gaseous Ga(Me-amd), name: (N,N'-dimethylacetamidinato)gallium
functional: G0W0@ωB97X-D3(BJ)//ωB97X-D3(BJ)
remark: not checked against measurements
binding energy of occupied level 2 (counted from the highest, with levels of like energy grouped): 7.8 eV
binding energy of occupied level 3 (counted from the highest, with levels of like energy grouped): 10.6 eV
binding energy of occupied level 4 (counted from the highest, with levels of like energy grouped): 11.6 eV
binding energy of occupied level 5 (counted from the highest, with levels of like energy grouped): 12.1 eV
binding energy of occupied level 6 (counted from the highest, with levels of like energy grouped): 13.5 eV
binding energy of occupied level 7 (counted from the highest, with levels of like energy grouped): 14.1 eV

a-HfO2-coated a-In2O3, O atom (bonded to 1 O at 1.44 Å, 2 Hf at 2.25 to 2.37 Å and 1 La at 2.47 Å; bonded to the added La; 2.4 Å into the amorphous HfO2 from the interface) at an O vacancy with 2 La in place of 2 Hf beside it (charge +2; 1.5 Å into the amorphous HfO2 from the interface) in a stack
functional: PBEsol ΔSCF on HSE06 geometries
remark: atoms' shifts narrowly missed their lab check; one small model of the interface; includes a wider rearrangement of the stack; a final state kept from drawing electrons into an empty level; includes this model's interface dipole
core-level O 1s binding-energy shift (relative to the mean line inside the amorphous In2O3 without the defect): 2.64 eV
initial-state part of the O 1s shift (relative to the mean line inside the amorphous In2O3 without the defect): 2.21 eV
final-state (screening) part of the O 1s shift (relative to the mean line inside the amorphous In2O3 without the defect): 0.43 eV

reaction Ni(CO)4* → Ni(CO)3* + CO* on Ni-terminated δ-Ni2Si(100) (axes b < a < c) precovered with 22.9 Ni per nm², slab cell with a surface area of 1.05 nm²
functional: rev-vdW-DF2
remark: this method missed its lab check on clean surfaces' barriers; it may split as it lands
activation barrier from the adsorbed reactant: 0.00 eV

rutile TiO2 codoped with 1 W_Ti and 2 N_O per 16 f.u., putative ground state (lowest found), stress-free, Fmm2
functional: r²SCAN+rVV10
remark: not checked against measurements
share of O in the valence band edge: 0.77
share of N in the valence band edge: 0.14
share of Ti in the valence band edge: 0.05
share of Ti in the conduction band edge: 0.94
share of O in the conduction band edge: 0.05

(101)-oriented alpha-cristobalite SiO2 with a silanol number of 4.9 OH/nm2 (all single silanols), reaction O-WF5* + H2Se → O-WF4(SeH)* + HF (co-reactant's ligand exchange; following O-H* + WF6 → O-WF5* + HF; the grafted W is bonded to one O of the surface), A_cell = 1.63 nm²
functional: transition-state theory on RPBE//r²SCAN+rVV10
remark: r2SCAN+rVV10 missed its lab check on barriers; a higher saddle may lie on the way
log10 of the rate of crossing the barrier in s⁻¹ (from the gas at 1 Torr, per free site, 100 °C): -18.2
log10 of the rate of crossing the barrier in s⁻¹ (from the gas at 1 Torr, per free site, 200 °C): -14.4
log10 of the rate of crossing the barrier in s⁻¹ (from the gas at 1 Torr, per free site, 300 °C): -12.0
log10 of the rate of crossing the barrier in s⁻¹ (from the gas at 1 Torr, per free site, 400 °C): -10.2

otherwise H-passivated (110) surface of Si, band of the bend of SiH bonded to three Si (4 modes per cell) beside the reacting site before the step Si2H6(g) → SiH3* + SiH3* (at two bonded surface atoms (bare Ge and bare Ge)), 1.3 nm² per periodic cell
functional: r²SCAN+rVV10
harmonic wavenumber (intensity-weighted mean): 625 cm-1
harmonic wavenumber with D in place of H: 468 cm-1

α-Al2O3 (surface orientation (0001), no adsorbates), ordered monolayer of the carboxylic acid C12H25NO2 (R-COOH → RCOO* + H*, R = 11-aminoundecyl, H* on a surface anion)
functional: BEEF-vdW on rev-vdW-DF2 geometries
remark: not checked against measurements; a small difference, which magnifies errors
reaction energy per added molecule (on going from 2.56 to 3.41 per nm², negative if favourable): -3.2 eV
reaction energy per added molecule (on going from 3.41 to 5.11 per nm², negative if favourable): -1.7 eV

cubic SrTiO3 (Pm-3m) with Sb/(Sb+Ti) = 12.5% (2.1×10²¹ cm⁻³), periodic neutral impurities, r2SCAN lattice of the undoped host
functional: r2SCAN
remark: not checked against measurements; forms that distort the whole host were lower
mean linear lattice strain if the cell were freed: 0.395 %
linear lattice strain per dopant density: 1.88 Å³
theoretical change in the band gap from the dopants' lattice strain alone: -0.027 eV

the reaction Zr(CH3)2Cp2* → Zr(CH3)Cp2* + CH3* on Al-terminated D023-ZrAl3(110)
functional: optB88-vdW//rev-vdW-DF2
remark: the same calculation in rev-vdW-DF2 missed its lab check; the barrier may be too low, as DFT didn't follow the whole path; the barrier may be far too high, as the path may not begin at the reactant's lowest pose
activation barrier from the adsorbed reactant: 0.60 eV
energy of the transition state relative to the gas-phase reactant: -0.23 eV

amorphous In-Ga-O with In:Ga = 2:1, O atom (bonded to 2 In and 1 Ga; 3.54 Å from the defect) at an O vacancy (charge +2; the missing O was bonded to 1 In and 2 Ga; nearest metals Ga at 2.1 Å, In at 2.2 Å, Ga at 2.6 Å, Ga at 2.8 Å and In at 3.6 Å)
functional: HSE06 on r²SCAN geometries
remark: such values missed their lab check; a learned potential made the glass; includes a lasting rearrangement of the glass; the sign means little, as η is near 1
quadrupole coupling C_Q of ¹⁷O: 5.28 MHz

(001)-oriented monoclinic HfO2 after surface hydroxylation (7.6 × 10¹⁴ OH/cm² in bridging sites), O atom (bonded to O and Hf of the surface; accepting an H bond from O) of adsorbed atomic O, coverage 0.95 × 10¹⁴ cm⁻²
functional: r²SCAN ΔSCF on r²SCAN+rVV10 geometries
remark: not checked against measurements
initial-state part of the O 1s shift (relative to O bonded to 2 H in gaseous H2O): 0.69 eV

the aqueous equilibrium [Ru(C2H8N2)2(H2O)2]³⁺ + C2H8N2 ⇌ [Ru(C2H8N2)3]³⁺ + 2 H2O, ligand, in any protonation state: ethylenediamine
functional: r²SCAN-D4/SMD//B3LYP-D4 with 12 explicit outer waters
remark: the same calculation in ωB97M-V/SMD missed its lab check; the method's mean absolute error on like measurements is 2.9 log units; a structure keeps a stray imaginary mode
log10 of the binding constant at 25 °C: 13.4